Measurements on MgBr2 (P-3m1) find a band gap of 8.2 eV.
Task: estimate the r2SCAN0 result for magnesium dibromide (MgBr₂) (space group P3̄m1).
Answer: calculated Eg (direct) 6.90 eV

Q: What does G0W0 from PBE give for KAg₂PS₄ (space group I4̄2m) (using the r²SCAN-relaxed structure)?
A: The calculated Eg (direct) is 3.04 eV.

Task: estimate the r2SCAN0 result for Nowotny–Juza lithium zinc phosphide.
Answer: calculated Eg (direct) 3.54 eV

Q: What does HISS give for Tl₂CeP₂S₇ (space group P2₁/c) (structure from r2SCAN with the rVV10 vdW correction)?
A: The calculated Eg (direct) is 3.56 eV.